Computed values

CF2 adsorbed on GaN(10-10), with one F on each top Ga and one H on each top N, coverage 1.01 per nm², intact by r²SCAN+rVV10 (remark: at best metastable, as a reacted form is lower in r2SCAN+rVV10; a bond of the surface opens) => shortest adsorbate–surface C–Ga distance 1.95 angstrom, shortest adsorbate–surface C–N distance 1.44 angstrom, largest C-F bond length change, adsorbed minus free molecule 0.069 angstrom